Calculated properties

Crystal & Case & Functional & Remark & Result \\
\hline
otherwise clean 2×2-reconstructed InP(111)A & reaction AsH3(g) + CH3* → AsH2* + CH4(g) (exchange with a surface group; the molecule's H atom bonds to the surface group's C atom, and the rest of the molecule stays on the surface) at a surface In atom, H on an adjacent P, 1.80 nm² surface cell & r2SCAN+rVV10 & not checked against measurements & activation barrier from the adsorbed state 0.80 eV; transition-state energy relative to the separated reactants 0.33 eV; reverse reaction barrier relative to the adsorbed product state 1.67 eV \\
amorphous indium-gallium oxide (1:5 In:Ga) & O atom (neighbours Ga at 1.87 Å (which has 5 O), In at 2.04 Å (4 O), In at 2.07 Å (6 O); 2.73 Å from the defect) at interstitial H (charge -1; as H on metal; nearest metals Ga at 1.6 Å, In at 2.0 Å, In at 3.3 Å, Ga at 3.4 Å and Ga at 3.5 Å) & r2SCAN & not checked against measurements; a learned potential made the glass; usually not the lowest form at this charge; without the cell's charged background, about 0.2 eV higher per unit of positive charge; with the core hole its sign may differ & O 1s binding energy shift in the initial-state approximation, relative to the O mean in the pristine film -0.13 eV; initial-state O 1s core-level shift (CLS) from the same atom's binding energy in the pristine structure -0.27 eV \\